Simulation summary

* hexagonal NbSi2, slab: large: r²SCAN (remark: −1.24 eV and −0.96 eV on other faces) N adsorption energy (r2SCAN) -1.93 eV
* CoCdO3 (100) (Pnma, #62): r²SCAN ionization potential 6.13 eV
* SnCaN2 (R-3m, #166): r2SCAN+rVV10 bulk modulus K 162 GPa
* PdHfGe (311) (F-43m, #216): r²SCAN (remark: may be polar) specific surface energy 2.03 J/m2